Simulation summary

orthorhombic CoRu2Sc3 [Cmmm] by r2SCAN -> magnetic moment 0.00 μB per atom